crystal  symmetry  system  theory  result
Sb2Se3  Pnma  (100) plane strained biaxially by +2%  PBEsol+D3(BJ)  harmonic average of the effective mass of holes over crystal directions 0.469 m0
hcp Ag  P63/mmc  +1% uniaxial strain along [0001]  EAM (force field)  strain energy per atom 0.743 meV atom⁻¹; stress along the uniaxial loading direction (positive for tension) 1.384 GPa
SnSiGeO6  P1  +1.6% biaxial strain in the (010) plane  LDA  effective mass of electrons 0.47 m0
NaCl-type CaS  -  -  GGA-PBEsol  Poisson's ratio (Voigt–Reuss–Hill average) 0.222; longitudinal sound speed in the polycrystalline material 6.631 km s⁻¹; S-wave velocity of the polycrystalline material 3.963 km s⁻¹; Debye temperature from elastic constants 463.6 K